| Crystal | Space group | Case | Method | Remark | Result |
|---|---|---|---|---|---|
| rutile TiO2 supercell (8 formula units) containing 1 oxygen vacancy and 2 Al substituting for Ti | - | lowest arrangement found, (110) film strained 50% of the way to the lattice of MoO2, space group Cm | HSE06 on r²SCAN+rVV10 geometries | not checked against measurements | calculated VBM–CBM gap 3.77 eV |
| HfO2 | Pca21 | vacancy of O, charge +1, spin 1/2, on the O site with 3 Hf at a mean 2.10 Å, about C1 symmetry, nucleus: O with 4 Hf at 2.12 to 2.29 Å, 2.12 Å from the atom with the most spin | HSE | the electron may be partly the host's own | isotropic part of the ¹⁷O hyperfine tensor -12.1 MHz; ¹⁷O anisotropic hfi parameter (A∥ − a)/2 -1.95 MHz; ¹⁷O CQ -1.15 MHz; quadrupolar asymmetry parameter ηQ 0.82; net unpaired spin inside the atomic Voronoi polyhedron 0.013 electrons; net s-electron spin within the atom's projector augmented-wave sphere 0.001 electrons |
| GaInO4Zn | P2/m, #10 | Hf–vacancy defect pair (Hf_In–V_Zn), Ga and Zn ordered in rows, charge 0, spin 1/2, on the In site with 6 O at a mean 2.19 Å, about C1 symmetry, nucleus: O with 1 Hf at 2.00 Å and 2 In at 2.11 Å, 3.06 Å from the atom with the most spin | r²SCAN on HSE06 geometries | this charge is never the stable one; the sign means little, as η is near 1 | ¹⁷O CQ 2.79 MHz |
| layer of CH3 adsorbates on the mixed Sc–Si termination of ScSi(010) (axis convention c < a < b) | - | surface cell area 1.16 nm² | rev-vdW-DF2 | not checked against measurements; the surface itself rearranges; at best metastable in rev-vdW-DF2; the program warned about an electronic state | adsorption energy per adsorbate averaged over the adlayer, 12.0 per square nanometre, negative if bound -1.42 eV |
| bare anatase TiO2(101) | - | ordered monolayer of the phosphonic acid C11H25O3P (R-PO(OH)2 → RPO3H* + H*, R = undecyl, H* on a surface anion), 3.45 molecules per nm², 2 per cell | rev-vdW-DF2 | this kind of calculation missed its lab check; such changes were mostly too negative | coating-induced vacuum level shift without band bending -1.36 eV |
| gas-phase reaction [SrEt2]2 → 2 SrEt2 | - | - | a collision-limit estimate on ωB97M(2)//PBE0-D3(BJ) | not checked against measurements | upper limit of log10 k∞ (k∞ in s⁻¹) at 200 °C -8.2; upper limit of log10 k∞ (k∞ in s⁻¹) at 300 °C -3.5; upper limit of log10 k∞ (k∞ in s⁻¹) at 400 °C -0.3 |
| SiTi | Pnma, #62 | interstitial C atom | r²SCAN | another form has nearly the same energy | Ω_rel (supercell size: 192 sites) 5.4 Å3; shortest defect–Si distance 1.92 Å; Bader charge on the C point-defect atom -2.35 e |
| bare wurtzite ZnO(10-10) | - | surface Zn atom (bonded to 3 O; 1.0 Å below the adsorbate-free surface's top heavy atom) beside the adsorbed product of the step Hf(NEtMe)4 → Hf(NEtMe)3* + NEtMe*, coverage 0.75 per nm² | HSE06 ΔSCF on r²SCAN+rVV10 geometries | its lab check passed, but had no case like this; the product may have lower forms | Zn 2p3/2 core-level shift with respect to the substrate line 0.76 eV |